Calculated properties

crystal; system; method; remark; quadrupole coupling C_Q of ⁶⁷Zn [MHz]
melt-quenched amorphous InGaZnO₄ (quench rate 270 K/ps); Zn atom (bonded to 4 O at 1.88 to 2.07 Å), quenched, defect-free, sample ID 4; r2SCAN with semicore states; "such values missed their lab check; a learned potential made the glass"; -26.4